First-principles data

double perovskite Sr2AlNbO6, Ga_Nb defect, 1 out of 4
functional: r2SCAN meta-GGA
remark: doubtful
net spin magnetic moment per cell: 2 Bohr magnetons